Q: What does r2SCAN+rVV10 give for orthorhombic Rb2Ag2HfTe4 (C222)?
A: The effective electron mass in the a direction is 0.42 mₑ, the electron m* (∥ c) is 0.57 mₑ and the effective electron mass in the b direction is 0.86 mₑ.

Task: estimate the r2SCAN+rVV10 result for rhombohedral LiIn2PuBr6 (R-3).
Answer: m(Pu) 4.79 μB